DFT results

- Pd3Pt4Sb (I4/mmm): r2SCAN total DOS at the Fermi energy calculated with SOC 0.92 per eV per atom